DFT results

compound & symmetry & case & theory & result \\
\hline
cesium magnesium tribromide & P6$_{3}$/mmc & (10$\bar{1}$0)-oriented surface, thickness t = 19.6 Å & MS-PBEl & surface energy γ 0.07 J m⁻² \\
Ba$_{2}$LaNbO$_{6}$ & R-3 & - & WC & computed maximum gap around the Fermi energy 3.125 eV; computed HOMO-LUMO gap 3.125 eV \\